DFT-r2SCAN gives Ca3AuZn intermetallic in C2/m, #12 a ρλ product along the least favorable axis of 21.8 ×10⁻¹⁶ Ω m². DFT-r2SCAN gives La2Ga3Ge in P-6m2 a ρλ product along the least favorable axis of 27.5 ×10⁻¹⁶ Ω m². DFT-r2SCAN predicts that Hf2Zn2In intermetallic in P4/mbm, #127 has a ρλ product along the least favorable axis of 24.9 ×10⁻¹⁶ Ω m². DFT-r2SCAN gives Y4Ni3Sn in Pmm2 a ρλ product along the least favorable axis of 56.7 ×10⁻¹⁶ Ω m². DFT-r2SCAN gives Y2Ir3PtAl4 intermetallic in P-4m2, #115 a ρλ product along the least favorable axis of 21.8 ×10⁻¹⁶ Ω m². DFT-r2SCAN predicts that scandium palladium silicide (Sc2Pd2Si3) in Cmcm, #63 has a ρλ product along the least favorable axis of 40.1 ×10⁻¹⁶ Ω m². DFT-r2SCAN gives uranium rhodium carbide (U2RhC2) in I4/mmm, #139 a ρλ product along the least favorable axis of 30.7 ×10⁻¹⁶ Ω m² and a spin polarization of the current of 10 %. DFT-r2SCAN predicts that P1 S5 Ti4 in C2/m, #12 has a ρλ product along the least favorable axis of 46.4 ×10⁻¹⁶ Ω m². DFT-r2SCAN predicts that TiMn2As4 in C2/m has a ρλ product along the least favorable axis of 103 ×10⁻¹⁶ Ω m². DFT-r2SCAN gives LiPd2Sn2 intermetallic in P-3m1, #164 a ρλ product along the least favorable axis of 16.6 ×10⁻¹⁶ Ω m². DFT-r2SCAN predicts that C2 Cr4 Ga1 S1 in P-6m2, #187 has a ρλ product along the least favorable axis of 474 ×10⁻¹⁶ Ω m². DFT-r2SCAN gives Mg6CoSn2 intermetallic in P-62m, #189 a ρλ product along the least favorable axis of 22.8 ×10⁻¹⁶ Ω m². DFT-r2SCAN predicts that MgFeAl9 in P63/mmc has a ρλ product along the least favorable axis of 30.4 ×10⁻¹⁶ Ω m². DFT-r2SCAN predicts that Ni6In2AlSn3 in Pmm2 has a ρλ product along the least favorable axis of 22.3 ×10⁻¹⁶ Ω m². r²SCAN+rVV10 gives Cs2CaYbP2 in P-4m2 a ρλ product along the least favorable axis of 671 ×10⁻¹⁶ Ω m². DFT-r2SCAN gives indium in I41/acd, #142 a ρλ product along the least favorable axis of 11.1 ×10⁻¹⁶ Ω m². DFT-r2SCAN predicts that CoRh9Ir2 in P4/mmm has a ρλ product along the least favorable axis of 13.6 ×10⁻¹⁶ Ω m². DFT-r2SCAN predicts that YMg5Pt6 intermetallic in P2/m, #10 has a ρλ product along the least favorable axis of 20.4 ×10⁻¹⁶ Ω m². DFT-r2SCAN predicts that WNi6Al intermetallic in P4/mmm, #123 has a ρλ product along the least favorable axis of 31.6 ×10⁻¹⁶ Ω m². DFT-r2SCAN predicts that nickel zinc boride (Ni2ZnB) in C2/m, #12 has a ρλ product along the least favorable axis of 22.5 ×10⁻¹⁶ Ω m². DFT-r2SCAN gives titanium nickel nitride (Ti2NiN) in Cmcm, #63 a ρλ product along the least favorable axis of 12.5 ×10⁻¹⁶ Ω m². DFT-r2SCAN predicts that La2NiRu intermetallic in Amm2, #38 has a ρλ product along the least favorable axis of 60.0 ×10⁻¹⁶ Ω m². DFT-r2SCAN predicts that MnRh5Pd2 intermetallic in I4/mmm, #139 has a ρλ product along the least favorable axis of 10.9 ×10⁻¹⁶ Ω m². DFT-r2SCAN predicts that MgZn2-type ZrOs2 has a ρλ product along the least favorable axis of 20.1 ×10⁻¹⁶ Ω m².